Calculated properties

[r²SCAN] TiTaCu [P4/nmm]: shear elastic modulus = 60 GPa, elastic modulus = 161 GPa
[a fit to the RPA's screening (on r2SCAN's bands)] zinc cyanamide (ZnCN₂) [I-42d, no. 122]: inverse range of the dielectric screening = 1.33 Å⁻¹
[r2SCAN, from the optical spectrum] Hf2NiGe [P21/m]: Drude plasma frequency = 3.64 eV
[r²SCAN] GaNiZr [P-62m, no. 189]: cell volume per atom = 15.5 Å³ per atom